Simulation summary

| formula | symmetry | case | theory | remark | result |
|---|---|---|---|---|---|
| 4H-carborundum | - | pair made of a Mg atom occupying a Si lattice site and a C-on-Si antisite defect, 4H polytype, charge 0, spin 1, on the hexagonal site of Si and the quasi-cubic site of Si, about C1 symmetry, nucleus: Si with 4 C at 1.82 to 1.89 Å, 1.86 Å from the atom with the most spin | HSE06 | the ground state is unsure; the isotropic part lacks core polarization | principal ²⁹Si hyperfine value (smallest in size) 20.0 MHz; principal ²⁹Si hyperfine value (middle in size) 20.2 MHz; principal ²⁹Si hyperfine value (largest in size) 21.1 MHz |
| aqueous-phase oxidation of Ga(OH)₂(H₂O)-NH₂ (a model cluster for GaN) with H₂O₂ at the Ga-N bond | - | stepwise oxidative pathway, 1 M etchant, 3 added explicit waters | PBE0-D3(BJ)/SMD//B3LYP-D4 | this method missed its lab check; includes the metal's uptake of water; the metal may hold too few waters | Gibbs energy of the first transition state relative to the separated reactants (Ga-O forms and 2 H transfers, 25 °C) 47.3 kJ/mol |
| perovskite SrZrO3 with 1 La for Sr and 1 N for O in 8 formula units | - | lowest arrangement found, stress-free, space group Pm, pseudocubic axes a ≤ b ≤ c | r2SCAN+rVV10 | not checked against measurements; includes local shifts around the defects | mean polar displacement of Zr along a 0.000 Å; mean polar displacement of Zr along b 0.004 Å; mean polar displacement of Zr along c 0.000 Å |
| Si₂Cl₆ adsorbed on the Cl-precovered (5.2 nm⁻²), Ni/Si-terminated NiSi(111) surface | - | surface cell area 1.16 nm² | rev-vdW-DF2 | this method missed its lab check on clean surfaces | adsorption energy (negative if bound) -0.47 eV; change in adsorption energy from the clean surface (positive if weaker) 0.07 eV |
| amorphous gallium zinc oxide with an atomic Ga:Zn ratio of 2:1 | - | Ga atom (bonded to 4 O; 3.15 Å from the defect) at an O vacancy holding one H (charge +1; as H on metal; the missing O was bonded to 2 Ga and 1 Zn; nearest metals Ga at 1.6 Å, Zn at 2.4 Å, Ga at 2.4 Å, Ga at 3.1 Å and Ga at 3.1 Å) | r²SCAN | not checked against measurements; a learned potential made the glass; without the cell's charged background, about 0.2 eV higher per unit of positive charge; with the core hole its sign may differ | initial-state Ga 1s binding-energy shift (relative to its element's mean in the defect-free film) -0.10 eV; initial-state Ga 1s binding-energy shift (relative to the same atom without the defect) 0.02 eV |
| substitutional As on the Ga site near the interface of Al₂O₃ on In₀.₅Ga₀.₅As(110) | - | depth 5.0 Å in In₀.₅Ga₀.₅As from interface 2, the lower (110) In₀.₅Ga₀.₅As face in contact with Al₂O₃, bonded to 4 As | HISS | one site in one model; the same calculation in HSE06 missed its lab check | effective correlation energy U (charge +1) 0.34 eV |
| α-cristobalite SiO2(101) with 4.9 single silanols per nm² | - | Mo atom (in C6H18MoN3; bonded to 3 N, and to O of the surface) of the adsorbed product of the step O-H* + Mo(NMe2)4 → O-Mo(NMe2)3* + HNMe2, coverage 0.61 per nm² | r2SCAN+rVV10 | the product may have lower forms | shortest bond length Mo-N 1.90 Å; longest bond length Mo-N 1.96 Å; bond length Mo-O (to the surface) 1.92 Å; height above the adsorbate-free surface's top heavy atom 1.5 Å |
| monoclinic hafnium dioxide | P2₁/c, monoclinic | pair made of an O vacancy defect and a Mg atom occupying a Hf lattice site, 3-coordinate O site, mean O–Hf bond length 2.08 Å, spin-only moments 1 μB (charge -1) and 0 μB (charge -2), charge -2 in a higher-lying local minimum | r2SCAN + one-dimensional multiphonon theory with HSE06 coupling | such values missed their lab check badly, and real capture can be far faster | direct multiphonon capture cross-section at 300 K (electron capture at charge -1) 4.3e-19 cm² |
| clean InP(110) surface after uptake of 1.4 I atoms/nm² | - | 1.47 nm² surface cell | HSE06//r2SCAN+rVV10 | r2SCAN+rVV10 missed its lab check on level shifts | shift of the vacuum level from the unmodified surface (against the potential deep in the slab) 0.35 eV |
| Si₃N₄ (trisilicon tetranitride) | - | silicon recoil atom, 182-atom β-Si₃N₄-type supercell at 0 K, struck atom bound to 4 N atoms, momentum transferred in the [-0.9 -0.1 1 -0.09] direction, 56° off the direction of a bonded atom, along a line passing 1.3 Å from the N atom 3.0 Å further on | r2SCAN molecular dynamics | - | greatest kinetic energy of any other atom (after a recoil of 32.6 eV) 3.7 eV; greatest kinetic energy of any other atom (after a recoil of 39.1 eV) 3.2 eV |
| HfF₄ surface with (100) orientation | - | reaction Hf(OiPr)4* → Hf vacancy + Hf(OiPr)4(g) at a top Hf atom (originally bonded to 6 F), 1.52 nm² surface cell | rev-vdW-DF2//r2SCAN+rVV10 | not checked against measurements; a state may be metastable | desorption energy of the etch product 3.53 eV |
| pseudomorphic Al0.25Ga0.75N on GaN(0001) | - | N atom (bonded to 4 Ga at 1.86 to 2.01 Å; 3.2 Å from the defect's centre; 4.2 Å into the GaN from the interface at the Ga face (0001) of GaN) at an N vacancy (charge +3; 4.2 Å into the GaN from the interface at the Ga face (0001) of GaN) in a stack | HSE06 ΔSCF | atoms' shifts narrowly missed their lab check; one small model of the interface; the alloy is an ordered stand-in | core-level N 1s binding-energy shift (relative to the same atom without the defect) 1.29 eV |
| single aluminum atom adsorbed on a suspended GaTe monolayer | - | - | rev-vdW-DF2 | the same atoms are lower as another defect; not checked against measurements | binding energy of the free neutral atom to the sheet (positive if bound) 1.33 eV |
| zinc blende boron monophosphide | F-43m, cubic | Cl at an interstitial site, net charge +1 e | PBEsol (partly with r2SCAN force constants) + T-matrix | not checked against measurements; from a small supercell, whose images affect the defect strongly | lowest resonant phonon-scattering frequency (sharp or broad, from the scattering phase shifts) 2.9 THz |
| HfZrO4 | Pc | Si on Hf's site next to a vacancy of O, polar orthorhombic phase, Hf and Zr in alternate (001) planes, charge +1, spin 1/2, on the O site with 2 Hf and 2 Zr at a mean 2.19 Å, about C1 symmetry, nucleus: O with 2 Zr at 2.05 to 2.10 Å and 1 Hf at 2.14 Å, 5.09 Å from the atom with the most spin | HSE06 | this charge is never the stable one | principal ¹⁷O hyperfine value (smallest in size) -6.71 MHz; principal ¹⁷O hyperfine value (middle in size) -6.77 MHz; principal ¹⁷O hyperfine value (largest in size) -12.7 MHz; core-polarization part of the isotropic ¹⁷O hyperfine coupling 1.32 MHz |
| previously bare (111) facet of bixbyite-phase Y₂O₃ on which O atoms at an areal density of 6.2 nm⁻² have each been replaced with 2 Br | - | removal of one surface atom as YBr3(g), 1.94 nm² surface cell | RPBE//r2SCAN+rVV10 | not checked against measurements; a rebuilt layer, which a real surface needn't reach; an upper bound | removal energy (at the easiest site found, with any ligands taken from the surface) 1.08 eV |
| H₂O* dissociation to OH* and H* on the Rh(211) surface at a Cp precoverage of 1.7 nm⁻² | - | surface cell area 1.78 nm² | optB88-vdW//rev-vdW-DF2 | the same calculation in rev-vdW-DF2 missed its lab check on clean surfaces' barriers; the search may have missed a lower arrangement of the layer; any barrier to entering the layer is left out | energy of the transition state relative to the gas-phase reactant 0.08 eV |
| a-Ga₂O₃ | - | Ga atom (bonded to 4 O; 3.67 Å from the defect) at interstitial H (charge +1; as a hydroxyl; nearest metals Ga at 2.3 Å, Ga at 2.6 Å, Ga at 2.7 Å, Ga at 2.7 Å and Ga at 2.9 Å) | r²SCAN | not checked against measurements; a learned potential made the glass; without the cell's charged background, about 0.2 eV higher per unit of positive charge; with the core hole its sign may differ | initial-state Ga 1s binding-energy shift (relative to its element's mean in the defect-free film) -0.03 eV; initial-state Ga 1s binding-energy shift (relative to the same atom without the defect) 0.01 eV |
| GaAs (gallium monoarsenide) | - | Pt at an interstitial site, uncharged | PBEsol (partly with r2SCAN force constants) + T-matrix and Boltzmann transport | the same calculation in r2SCAN missed its lab check; rough, as an atom is too loosely held to be harmonic | threshold defect concentration (lowering the lattice thermal conductivity at 300 K by 10%) 3.7e+18 cm⁻³; threshold defect concentration (lowering the lattice thermal conductivity at 300 K by 50%) 5.7e+19 cm⁻³ |
| amorphous phase of In-Ga-Zn-O with 5:1:6 cation stoichiometry | - | O atom (bonded to 3 In; 3.35 Å from the defect) at interstitial H (charge -1; as a hydroxyl; nearest metals Zn at 2.5 Å, Zn at 2.6 Å, Ga at 2.6 Å, Zn at 2.7 Å and Zn at 3.0 Å) | HSE06 on r2SCAN geometries | such values missed their lab check; a learned potential made the glass; it may ionize in a larger cell; metals trap two of the electrons, and in HSE06 such forms are almost never as stable as charge +1; includes a lasting rearrangement of the glass | quadrupole coupling C_Q of ¹⁷O 5.98 MHz |
| α-aluminium oxide | R-3c, rhombohedral | pair made of H at an interstitial site and a Hf atom occupying an Al lattice site, total magnetization (μB): 1 for q = +1, 0 for q = 0 | HSE06 | one charge is never the lowest (negative U); such values missed their lab check | relaxation energy (charge +1, from the geometry of charge 0) 1.71 eV; Huang Rhys factor (charge +1, from the geometry of charge 0) 31; effective phonon energy (charge +1, along the +1/0 configuration coordinate) 48 meV; relaxation energy (charge 0, from the geometry of charge +1) 1.78 eV; Huang Rhys factor (charge 0, from the geometry of charge +1) 31; effective phonon energy (charge 0, along the +1/0 configuration coordinate) 50 meV |
| Σ17 (410)[001] symmetric tilt grain boundary in fcc Cu | - | laterally clamped tension normal to the boundary at 0 K, bicrystal with 54 sites, least width 3.6 Å, boundary spacing 12 Å, 450 eV energy cutoff, clean bicrystal length as gauge length, tension counted positive | PBEsol | - | normal stress (at 0% strain) -0.5 GPa; normal stress (at 3% strain) 4.8 GPa; normal stress (at 6% strain) 9.4 GPa; normal stress (at 9% strain) 12.6 GPa; normal stress (at 12% strain) 15.5 GPa; normal stress (at 13.5% strain) 16.6 GPa |
| cubic ordered Ga₀.₂₅Al₀.₇₅P | P-43m, cubic | Ru atom occupying an Al lattice site, ordered phase of the alloy | DD-RSH-CAM | less sure for a partly filled d or f shell; a charge may not be stable | transition level above valence band (-1/-2) 2.25 eV; transition level below conduction band (-1/-2) 0.21 eV |
| tetragonal Ti₂CN | I4₁/amd, tetragonal | Fe atom occupying a Ti lattice site, ordered phase of the alloy | PBEsol on r2SCAN geometries | - | magnetic moment of Fe 2.10 μB |
| ferroelectric LiNbO3 | R3c | Y on Nb's site | r²SCAN | - | Bader charge of the Y atom (defect charge 0) 2.26 e |
| gaseous Te(OH)(OMe) | - | name: hydroxo(methoxo)tellurium | G0W0@ωB97X-D3(BJ)//ωB97X-D3(BJ) | not checked against measurements | binding energy of occupied level 8 (counted from the highest, with levels of like energy grouped) 16.7 eV; binding energy of occupied level 9 (counted from the highest, with levels of like energy grouped) 20.0 eV; binding energy of occupied level 10 (counted from the highest, with levels of like energy grouped) 22.5 eV; binding energy of occupied level 11 (counted from the highest, with levels of like energy grouped) 31.0 eV |
| IrCl₃ adsorbed on the Ir(111) surface precovered with 4.8 × 10^14 C₂H₅/cm² | - | surface cell area 1.03 nm² | optB88-vdW//rev-vdW-DF2 | the same calculation in rev-vdW-DF2 missed its lab check on clean surfaces; it may split as it lands | change in adsorption energy from the clean surface (positive if weaker) 1.05 eV |
| SiH₃CH₃* scission to SiH₂CH₃* + H* on Si-terminated RhSi (011) (MnP structure type, axis convention b < a < c) precovered by 20.2 Rh nm⁻² | - | surface cell area 1.58 nm² | optB88-vdW//rev-vdW-DF2 | not checked against measurements; it may split as it lands | reaction energy (each species adsorbed separately) -1.96 eV |
| GaN (gallium mononitride) | - | Ta at an interstitial site, total magnetization (μB): 1 for q = +4, 0 for q = +3, metastable minimum for q = +4 | HISS | the same atoms are lower as another defect; an unsure charge correction; such values missed their lab check | relaxation energy (charge +4, from the geometry of charge +3) 0.78 eV; Huang Rhys factor (charge +4, from the geometry of charge +3) 24; effective phonon energy (charge +4, along the +4/+3 configuration coordinate) 28 meV; relaxation energy (charge +3, from the geometry of charge +4) 0.84 eV; Huang Rhys factor (charge +3, from the geometry of charge +4) 26; effective phonon energy (charge +3, along the +4/+3 configuration coordinate) 29 meV |
| a-In₂O₃ | - | O atom (bonded to 3 In at 2.04 to 2.17 Å) (the lower in coupling of 2 such), sample 7, generated by quenching, no defect introduced | r2SCAN with semicore states | such values missed their lab check; a learned potential made the glass | quadrupole coupling C_Q of ¹⁷O 4.87 MHz |
| amorphous indium zinc oxide with an atomic In:Zn ratio of 1:3 | - | O atom (bonded to 4 Zn; 3.16 Å from the defect) at an O vacancy with one H 4.1 Å away (charge -1; as H on metal; the missing O was bonded to 1 In and 3 Zn; the metals nearest to the vacant site are In at 1.4 Å, Zn at 1.8 Å, Zn at 2.1 Å, Zn at 2.7 Å and Zn at 3.3 Å) | LAK on r2SCAN geometries | such values missed their lab check; a learned potential made the glass; it may ionize in a larger cell; metals trap two of the electrons, and in HSE06 such forms are almost never as stable as charge +1 | quadrupole coupling C_Q of ¹⁷O 1.65 MHz |
| an O vacancy near the interface of orthorhombic HfO2(100) on amorphous SiO2 | - | 0.7 Å into the orthorhombic HfO2 from interface 1 | r²SCAN | one site in one model; a lower state of another sort isn't counted; the same calculation in HSE06 missed its lab check | transition level above valence band of orthorhombic HfO2 (+2/+1) 3.59 eV |